Calculated properties

1. δ′-dititanium nitride(001), 8.8 Å film: PBEsol surface energy per unit area 2.14 J/m²